Calculated properties

Within DD-PBE0 on HSE06 geometries, a carbon substitutional on oxygen in B4 ZnO (charge 0, spin 1, about C1 symmetry, nucleus: Zn with 3 O at 1.96 to 2.00 Å and 1 C at 2.01 Å, 2.01 Å from the atom with the most spin) (remark: the isotropic part lacks core polarization) is found to have an isotropic ⁶⁷Zn hyperfine coupling a of 19.1 MHz and an axial ⁶⁷Zn hyperfine coupling b (A∥ = a + 2b) of 4.79 MHz.
Sb on Si's site next to Zn on Si's site in diamond cubic Si (Fd-3m) (charge 0, spin 1/2, about Cs symmetry, nucleus: Zn with 3 Si at 2.32 to 2.40 Å and 1 Sb at 2.57 Å, part of the defect, 2.39 Å from the atom with the most spin) was studied in DD-PBE0 on HSE06 geometries (remark: probably depends on the cell's size; the isotropic part lacks core polarization), where its isotropic ⁶⁷Zn hyperfine coupling a equals -13.6 MHz and its axial ⁶⁷Zn hyperfine coupling b (A∥ = a + 2b) equals 9.03 MHz.
A nitrogen substitutional on oxygen in InGaZnO4 (P2/m) (Ga and Zn ordered in rows, charge +1, spin 1, on the O site with 2 Ga and 2 Zn at a mean 1.99 Å, about Cs symmetry, nucleus: Zn with 3 O at 1.95 to 1.97 Å and 1 N at 2.04 Å, 2.04 Å from the atom with the most spin, mean of 2 alike) was studied in DFT-HSE06 (remark: this charge is never the stable one; the isotropic part lacks core polarization), where its isotropic ⁶⁷Zn hyperfine coupling a equals -17.6 MHz and its axial ⁶⁷Zn hyperfine coupling b (A∥ = a + 2b) equals 4.00 MHz.